First-principles data

inward diffusion of P at the Nb(110) surface, 1.6 P atoms/nm², from its most stable site on the surface to that 2.15 to 4.3 Å deep
functional: BEEF-vdW + harmonic transition-state theory on rescaled rev-vdW-DF2 geometries and vibrations
remark: not checked against measurements
log₁₀ k (T = 200 °C, k in s⁻¹): -25.1
log₁₀ k (T = 300 °C, k in s⁻¹): -18.6
log₁₀ k (T = 400 °C, k in s⁻¹): -14.0

inward diffusion of F at the Si/Ti-terminated TiSi(210) surface, axes b < c < a, the most weakly bound atom of an adsorbed layer of 10.3 F atoms/nm² (10 per cell), with the others left on the surface, from its most stable site on the surface to that up to 2.15 Å deep
functional: BEEF-vdW + harmonic transition-state theory on rescaled rev-vdW-DF2 geometries and vibrations
remark: not checked against measurements; metastable, as a structure with a displaced host atom lies lower
log₁₀ k (T = 200 °C, k in s⁻¹): -13.5
log₁₀ k (T = 300 °C, k in s⁻¹): -9.0
log₁₀ k (T = 400 °C, k in s⁻¹): -5.8

Si32P4O74 supercell representing PSG with Si/P = 8, reaction Si-O + H2S → Si-SH + H-O of one molecule with one Si-O bond, single typical site: bond length 1.62 Å, Si under attack with 4 O neighbors, departing O with 2 Si neighbors and a bond angle of 148°
functional: transition-state theory on r²SCAN+rVV10
remark: not checked against measurements; the glass is a bond-switching model; may be several orders of magnitude too high; no tunnelling or back reaction
common logarithm of the rate constant in s⁻¹ at T = 25 °C, given a molecule neighboring the bond: -11.3
log10 per-bond rate (s⁻¹, equilibrated with 1 bar of gas, 25 °C): -33.9

S out-diffusion at the stepped Ru(10-15) surface, 1.0 S atoms/nm², from the most stable subsurface site within 2.15 Å of the surface to the most stable surface site
functional: rev-vdW-DF2 + harmonic transition-state theory
remark: not checked against measurements; a host atom moved far off its site; metastable, as a structure with a displaced host atom lies lower; the saddle leads to a state with a displaced host atom
log₁₀ k (T = 200 °C, k in s⁻¹): 5.2
log₁₀ k (T = 300 °C, k in s⁻¹): 6.5
log₁₀ k (T = 400 °C, k in s⁻¹): 7.5

inward diffusion of H at the Si-terminated ZrSi2(021) surface, axes c < a < b, 1.6 H atoms/nm², from its most stable site up to 2.58 Å deep to that 2.58 to 5.16 Å deep, no tunneling
functional: BEEF-vdW + harmonic transition-state theory on rescaled rev-vdW-DF2 geometries and vibrations
remark: not checked against measurements
log₁₀ k (T = 200 °C, k in s⁻¹): 7.6
log₁₀ k (T = 300 °C, k in s⁻¹): 8.6
log₁₀ k (T = 400 °C, k in s⁻¹): 9.3

inward B diffusion at the C54 TiSi2(131) surface with Si/Ti termination, axes a < b < c, 1.4 B atoms/nm², from its most stable site up to 2.15 Å deep to that 2.15 to 4.3 Å deep
functional: RPBE + harmonic transition-state theory on rescaled rev-vdW-DF2 geometries and vibrations
remark: not checked against measurements; the saddle leads to a state with a displaced host atom
log₁₀ k (T = 200 °C, k in s⁻¹): 0.6
log₁₀ k (T = 300 °C, k in s⁻¹): 2.8
log₁₀ k (T = 400 °C, k in s⁻¹): 4.3

inward diffusion of C at the stepped Rh(211) surface, 1.4 C atoms/nm², from its most stable site up to 2.15 Å deep to that 2.15 to 4.3 Å deep
functional: RPBE + harmonic transition-state theory on rescaled rev-vdW-DF2 geometries and vibrations
remark: the same calculation in rev-vdW-DF2 missed its lab check
log₁₀ k (T = 200 °C, k in s⁻¹): -7.3
log₁₀ k (T = 300 °C, k in s⁻¹): -3.7
log₁₀ k (T = 400 °C, k in s⁻¹): -1.3

amorphous-phase As2Se3, reaction Se-Se + H2O → Se-OH + H-Se of one molecule with one Se-Se bond, d(Se–Se) = 2.31 Å for a single typical bond, attacked Se: 1 Se, 1 As, leaving Se: 1 Se, 1 As, 103° to the bond
functional: transition-state theory on r²SCAN+rVV10
remark: not checked against measurements; a learned potential made the glass; other bonds change too; may be several orders of magnitude too high; no tunnelling or back reaction
common logarithm of the rate constant in s⁻¹ at T = 25 °C, given a molecule neighboring the bond: -17.4
log10 per-bond rate (s⁻¹, equilibrated with 1 bar of gas, 25 °C): -17.5

bulkward diffusion of H at ε-TaN(10-11) (N termination), H coverage 1.2 atoms/nm², from the most stable surface site to the most stable subsurface site up to 2.15 Å deep, tunneling neglected
functional: r²SCAN+rVV10 + harmonic transition-state theory on rescaled rev-vdW-DF2 geometries and vibrations
remark: not checked against measurements
log₁₀ k (T = 200 °C, k in s⁻¹): -2.2
log₁₀ k (T = 300 °C, k in s⁻¹): 0.5
log₁₀ k (T = 400 °C, k in s⁻¹): 2.3

outward diffusion of N at the Al-terminated NiAl(100) surface, 1.5 N atoms/nm², from its most stable site up to 2.15 Å deep to that on the surface
functional: r²SCAN+rVV10 + harmonic transition-state theory on rescaled rev-vdW-DF2 geometries and vibrations
remark: not checked against measurements
log₁₀ k (T = 200 °C, k in s⁻¹): 11.0
log₁₀ k (T = 300 °C, k in s⁻¹): 11.4
log₁₀ k (T = 400 °C, k in s⁻¹): 11.6

amorphous-phase ZnSnO3, reaction Sn-O + NH3 → Sn-NH2 + H-O of one molecule with one Sn-O bond, for one 2.03 Å Sn–O linkage taken as typical, its attacked Sn having 6 bonds to O and its outgoing O having 1 to Zn and 2 to Sn, at 106° and 128° to the linkage
functional: transition-state theory on r²SCAN+rVV10
remark: not checked against measurements; a learned potential made the glass; other bonds change too; may be several orders of magnitude too high; the search is unsure in glasses with a metal; includes the molecule's move from another atom, where it may react more easily; rough, as the saddle's unstable mode wasn't resolved; a higher saddle may lie on the way; no tunnelling or back reaction
common logarithm of the rate constant in s⁻¹ at T = 25 °C, given a molecule neighboring the bond: -7.2

F penetration into Ti5Si3(0001) (Si/Ti termination), F overlayer of areal density 4.2 nm⁻² (2 atoms per cell), most weakly held atom penetrating from its optimal site on the surface to its optimal site no more than 2.15 Å beneath it, remainder left adsorbed
functional: RPBE + harmonic transition-state theory on rescaled rev-vdW-DF2 geometries and vibrations
remark: not checked against measurements; the saddle leads to a state with another adatom moved
log₁₀ k (T = 200 °C, k in s⁻¹): -5.4
log₁₀ k (T = 300 °C, k in s⁻¹): -2.3
log₁₀ k (T = 400 °C, k in s⁻¹): -0.2

N penetration into CoSi(100) (Co/Si termination), 1.3 N atoms/nm², from the lowest-energy site within 2.15 Å below the surface to the lowest-energy site at a depth of 2.15–4.3 Å
functional: rev-vdW-DF2 + harmonic transition-state theory
remark: not checked against measurements; a lower route may have been missed
log₁₀ k (T = 200 °C, k in s⁻¹): -4.7
log₁₀ k (T = 300 °C, k in s⁻¹): -1.6
log₁₀ k (T = 400 °C, k in s⁻¹): 0.6

N penetration into IrAl(110) (Al/Ir termination), 5.9 at./nm² of adsorbed N (3 per simulation cell), weakest-bound atom migrating from the shallower (≤ 2.15 Å) to the deeper (2.15–4.3 Å) subsurface region, most stable site in each, others as surface spectators
functional: RPBE + harmonic transition-state theory on rescaled rev-vdW-DF2 geometries and vibrations
remark: not checked against measurements; the layer reconstructs the surface, and other reconstructions may be lower
log₁₀ k (T = 200 °C, k in s⁻¹): -10.1
log₁₀ k (T = 300 °C, k in s⁻¹): -6.1
log₁₀ k (T = 400 °C, k in s⁻¹): -3.3

Cl penetration into Al3Sc(111) (Al/Sc termination), 1.1 Cl/nm², surface → subsurface (2.15–4.3 Å), most stable sites
functional: r²SCAN+rVV10 + harmonic transition-state theory on rescaled rev-vdW-DF2 geometries and vibrations
remark: not checked against measurements; the saddle leads to a state with a displaced host atom
log₁₀ k (T = 200 °C, k in s⁻¹): -48.0
log₁₀ k (T = 300 °C, k in s⁻¹): -37.6
log₁₀ k (T = 400 °C, k in s⁻¹): -30.3

out-diffusion of N at the γ-TiAl(110) surface terminated by Al, indices of the four-atom cell, the most weakly bound atom of an adsorbed layer of 4.4 N atoms/nm² (3 per cell), with the others left on the surface, from its most stable site up to 2.15 Å deep to that on the surface
functional: BEEF-vdW + harmonic transition-state theory on rescaled rev-vdW-DF2 geometries and vibrations
remark: not checked against measurements; the shallow and deep sites lie at nearly one depth
log₁₀ k (T = 200 °C, k in s⁻¹): -4.7
log₁₀ k (T = 300 °C, k in s⁻¹): -1.6
log₁₀ k (T = 400 °C, k in s⁻¹): 0.6